Simulation summary

gas-phase reaction Ru(CO)4(PEt3) → Ru(CO)4 + PEt3 by ωB97M(2)//PBE0-D3(BJ) (remark: this method missed its lab check) => bond dissociation enthalpy at 298 K 209.1 kJ/mol
clean (10-10) facet of wurtzite-structure ZnO, reaction Zn* + WF6(g) → [1 W in Zn's place, with 4 F adsorbed]* + ZnF2(g) at a top Zn atom (originally bonded to 3 O), 1.34 nm² surface cell by rev-vdW-DF2//r2SCAN+rVV10 (remark: not checked against measurements) => reaction energy of the conversion -0.45 eV
the reaction PtCl2(CO)2(g) + 2 SiH4(g) → PtSi(s) + SiCl2(g) + 2 CO(g) + 4 H2(g) by optB88-vdW//rev-vdW-DF2 (remark: this method missed its lab check, putting depositions too far uphill) => electronic reaction energy -0.45 eV, reaction free energy with each gas at 1 bar (200 °C) -3.09 eV, reaction free energy with each gas at 1 bar (300 °C) -3.59 eV, reaction free energy with each gas at 1 bar (400 °C) -4.09 eV
a free-standing (110) film of 8 cation layers cut from monoclinic (P21/c) HfO2, with 1 HF taken up on each face per 38 Å² cell by r2SCAN on r2SCAN+rVV10 geometries (remark: not checked against measurements) => surface energy (mean of both faces, relative to the crystal and free HF at 0 K) 0.6 J/m², energy relative to the bulk monoclinic (P21/c) phase and free HF at 0 K 169.1 meV per cation, energy change from the bare film (per HF taken up, negative if favorable) -2.577 eV
TiN [Fm-3m], chlorine atoms randomly occupying nitrogen lattice sites, 2.9 defects per 100 lattice sites, i.e. 6% of the N sublattice by DFT-PBEsol => shortest distance from Cl to the nearest Cl 2.76 Å, shortest distance from Cl to the nearest N 2.85 Å, shortest distance from Cl to the nearest Ti 2.25 Å, shortest distance from N to the nearest N 2.85 Å, shortest distance from N to the nearest Ti 1.90 Å, shortest distance from Ti to the nearest Ti 2.64 Å
WSi2 [I4/mmm], vacancy-mediated Ru diffusion, on the W sublattice, in a pair with one W vacancy by DFT-r2SCAN => Bader charge of Ru (in the lowest state) -0.65 e, magnetic moment of Ru (in the lowest state) 0.0 μB, relaxation volume (in the lowest state) -4.8 Å³, shortest Ru-Si distance (in the lowest state) 2.59 Å, shortest Ru-W distance (in the lowest state) 3.16 Å
reaction TiF* + H* → Ti* + HF* on Si-terminated C54-TiSi2(111) by r2SCAN+rVV10//rev-vdW-DF2 (remark: the same calculation in rev-vdW-DF2 missed its lab check; the saddle is only one stage's, and another may be higher; DFT didn't follow the whole path; the saddle is mainly another motion than the bond's breaking) => activation barrier from the separately adsorbed reactants 2.22 eV
free-standing 1T-HfSe2 monolayer with C at the Se site by DFT-HSE06 (remark: such sites, shapes and spins missed their lab check) => net spin moment (charge +2) 0.0 μB, distance from the C atom to its nearest neighbour, Se (charge +2) 2.08 Å, Bader charge of the C atom (charge +2) -1.20 e, net spin moment (charge +1) 1 μB, distance from the C atom to its nearest neighbour, Se (charge +1) 1.99 Å, Bader charge of the C atom (charge +1) -1.27 e
amorphous 1:3:6 indium-gallium-zinc oxide, O atom (neighbours Ga at 1.82 Å (which has 4 O), Ga at 1.84 Å (4 O), Zn at 2.12 Å (4 O); 2.24 Å from the defect) at an O vacancy (charge +2; the missing O was bonded to 1 Ga and 3 Zn; nearest metals Zn at 1.9 Å, Zn at 2.4 Å, Ga at 2.8 Å, Zn at 3.0 Å and Zn at 3.1 Å), broadening of 1 eV, energy axis shifted so the ZnO peak matches experiment by LAK with a full core hole on r2SCAN geometries (remark: such values missed their lab check; a learned potential made the glass) => onset of the O K-edge absorption (where the cross-section reaches 0.25 Mb) 532.14 eV, centroid of the O K-edge absorption (over 528 to 548 eV) 538.64 eV, peak energy of the O K-edge absorption (1st of 4 peaks) 534.5 eV, peak energy of the O K-edge absorption (2nd of 4 peaks) 537.1 eV, peak energy of the O K-edge absorption (3rd of 4 peaks) 538.3 eV, peak energy of the O K-edge absorption (4th of 4 peaks) 542.4 eV
a-In2O3, O atom (bonded to 4 In; 3.35 Å from the defect) at interstitial H (charge -1; as H on metal; nearest metals In at 1.8 Å, In at 1.9 Å, In at 3.2 Å, In at 3.3 Å and In at 3.4 Å) by DFT-r2SCAN (remark: not checked against measurements; a learned potential made the glass; usually not the lowest form at this charge; includes a lasting rearrangement of the glass; without the cell's charged background, about 0.2 eV higher per unit of positive charge; with the core hole its sign may differ) => initial-state O 1s binding-energy shift (relative to its element's mean in the defect-free film) 0.53 eV, initial-state O 1s binding-energy shift (relative to the same atom without the defect) -0.07 eV
additional tin atom in the amorphous AlN matrix, defect charge +1, EF at mid-gap, mean over cells (lowest-energy site in each) by r2SCAN+rVV10 on r2SCAN geometries (remark: not checked against measurements; a learned potential made the glass; the glass settled further in some cells) => solution energy (against bulk Sn) 2.40 eV, solution energy (against a free Sn atom) -0.99 eV
m-HfO2(001) on a-SiO2, interstitial H (charge +1; 6.7 Å into the amorphous SiO2 from the interface; nearest its centre are H at 0.0 Å, O at 1.0 Å and O at 2.3 Å) in a stack by PBEsol on HSE06 geometries (remark: atoms' shifts narrowly missed their lab check; one small model of the interface) => initial-state O 1s binding-energy shift caused by the defect (one atom 1.0 Å from the defect's centre) 3.78 eV, initial-state O 1s binding-energy shift caused by the defect (one atom 2.3 Å from the defect's centre) 1.15 eV, initial-state Si 2p binding-energy shift caused by the defect (one atom 2.3 Å from the defect's centre) 1.74 eV, initial-state Si 2p binding-energy shift caused by the defect (one atom 2.4 Å from the defect's centre) 1.77 eV, initial-state O 1s binding-energy shift caused by the defect (mean over 2 atoms 2.8 Å from the defect's centre, the lower in value of 2 sorts there) 1.22 eV, initial-state O 1s binding-energy shift caused by the defect (one atom 2.8 Å from the defect's centre, the higher in value of 2 sorts there) 1.30 eV